Simulation summary

free-standing (100) slab of polar orthorhombic (Pca21) ZrO2 with 6 cation layers, polar axis c, 1×2 cell, bare, 1 Y for Zr and 1 interstitial H per 51 Å² cell, dopants in the outermost cation layer; r2SCAN+rVV10 (remark: this method missed its lab check; the doped film is only metastable; the doped film is only metastable with the dopants in the middle); yttrium segregation energy with respect to the slab center (negative values favor segregation): -1.544 eV per Y
a free-standing (001) film of 6 cation layers cut from monoclinic (P21/c) Hf0.5Zr0.5O2, Hf and Zr in alternate planes, 2×1 cell, bare, doped with 1 Y for Hf and 1 interstitial H per 53 Å² cell, dopants in the second cation layer at the face with the lower vacuum level before doping; r2SCAN on r2SCAN+rVV10 geometries (remark: the same calculation in r2SCAN+rVV10 missed its lab check; includes a move of the H to the surface); yttrium segregation energy with respect to the slab center (negative values favor segregation): -0.992 eV per Y
unsupported (110) slab of rutile GeO2 (space group P42/mnm) containing 6 cation layers, 2×1 cell, bare, 2 Y_Ge + 1 V_O per 36 Å² cell, dopants in the second cation layer; r2SCAN on r2SCAN+rVV10 geometries (remark: the same calculation in r2SCAN+rVV10 missed its lab check); yttrium segregation energy with respect to the slab center (negative values favor segregation): -0.050 eV per Y
slab model of the monoclinic HfO2 (-111) surface (P21/c, free-standing, 6 cation layers), 2×1 in-plane supercell, bare slab, 2 Y replacing Hf plus 1 O vacancy in a 87 Å² cell, dopants in the topmost cation layer; PBEsol on r2SCAN+rVV10 geometries (remark: the same calculation in r2SCAN+rVV10 missed its lab check); yttrium segregation energy with respect to the slab center (negative values favor segregation): -1.187 eV per Y